DFT results

- Ba<sub>4</sub>KSiS<sub>4</sub> [Pban]: DFT-r2SCAN V/N 32.8 Å^3/atom
- ZnCu<sub>2</sub>Lu<sub>3</sub>N [Fd-3m]: DFT-r2SCAN ΔH<sub>f</sub> -0.76 eV/atom
- Zr2Al2SiTe [Cmcm]: r²SCAN+rVV10 bulk modulus 98 GPa
- NbAg<sub>3</sub>S<sub>4</sub> [Pmn2<sub>1</sub>]: DFT-HSE06 calculated E<sub>g</sub>^dir 2.28 eV, calculated band gap including spin-orbit coupling 2.02 eV
- NiCoSi<sub>2</sub> [P2<sub>1</sub>/m], (001) facet, spin polarisation off: DFT-r2SCAN surface formation energy 2.22 J/m^2
- SnGa4PdPa [Pmm2], (001) face: RPA, on RPBE's structures E<sub>ads</sub>^RPA(CO) -0.67 eV
- IrSiAsP [P2<sub>1</sub>]: DFT-r2SCAN density 8.00 g/cc, cohesive energy of the solid 5.06 eV/atom
- VSeS [R3m], (01-12) facet, slab: large: DFT-r2SCAN ΔE<sub>ads</sub>(COOH) at the r²SCAN level -0.09 eV, ΔE<sub>ads</sub>(HCOO) at the r²SCAN level -1.07 eV, r2SCAN adsorption energy difference (COOH minus HCOO) 0.98 eV
- Nb<sub>6</sub>Zr<sub>13</sub>C<sub>18</sub>O<sub>2</sub> [R-3m], (0001) facet: DFT-r2SCAN WF 5.32 eV
- Cu<sub>2</sub>Hf<sub>4</sub>KSi<sub>4</sub>P<sub>2</sub>Se<sub>2</sub>F [I4/mmm]: r²SCAN+rVV10 average surface energy of the equilibrium crystal shape 0.34 J/m^2, area fraction of the dominant facet family in the Wulff shape 83 %, flatness of the equilibrium crystal shape 10.28, elongation of the Wulff shape 1, sphericity (Wulff construction) 0.44
- iron(II) titanate [P-1]: r²SCAN+U OER overpotential 1.24 V, ΔG_O* − ΔG_OH* 2.47 eV, Gibbs free energy of OH adsorption 0.23 eV, absolute deviation of the OH* → O* reaction free energy from 1.6 eV 0.87 eV
- InBe<sub>2</sub>PN<sub>4</sub> [I-42m]: r²SCAN+rVV10 bulk modulus 208 GPa